DFT results

Formula & System & Method & Remark & ⁷¹Ga NMR quadrupolar coupling parameter C_Q [MHz] \\
\hline
a-Ga$_{2}$O$_{3}$ & Ga atom (bonded to 5 O; 3.51 Å from the defect) at interstitial H (charge +1; as a hydroxyl; nearest metals Ga at 2.4 Å, Ga at 2.5 Å, Ga at 2.7 Å, Ga at 3.0 Å and Ga at 3.5 Å) & LAK on r²SCAN geometries & such values missed their lab check; a learned potential made the glass; includes a lasting rearrangement of the glass & 21.8 \\